Computed values

Task: estimate the DFT (PBEsol) result for ZnCdO2 in R3m (-1% biaxial strain in the (0001) plane) (remark: without LO-TO splitting).
Answer: top zone-centre optical mode 571 cm-1

Q: What does PET-MAD-S 1.6 (machine-learned potential) give for In2Al2PBi3 in Pmm2 (remark: without LO-TO splitting)?
A: The top zone-centre optical mode is 371 cm-1.

Q: What does DFT (PBEsol) give for GaAlNAs in P3m1 (+2% biaxial strain in the (0001) plane, other dimensions held) (remark: without LO-TO splitting)?
A: The top zone-centre optical mode is 645 cm-1.

Task: estimate the MEAM (force field) result for Cu3Pt2 in R-3m (remark: without LO-TO splitting).
Answer: top zone-centre optical mode 210 cm-1